Calculated properties

Sr5Pd2Au [I4/mcm] by r²SCAN → interband ε2 (3 eV) 4.8, interband ε2 (5 eV) 3.8